Task: estimate the r2SCAN+rVV10 result for RuO4 adsorbed on a full inhibitor layer of acetic acid (bound by AcOH + OH* → C2H3O2* + H2O; 0.7 per nm²) on SiOCH model surface of methylated a-SiO<sub>2</sub> (2.8 Si-CH<sub>3</sub>/nm², 1.4 OH/nm²) (1.45 nm² cell) (remark: one patch of a glass that a learned potential made; the slab may have a lower form).
Answer: minimum interatomic distance between O of the adsorbed molecule and C of the inhibitor layer 2.86 Å, height of the precursor's Ru relative to the undisturbed layer's topmost non-H atom -2.3 Å and net Bader charge of the adsorbed molecule -0.04 e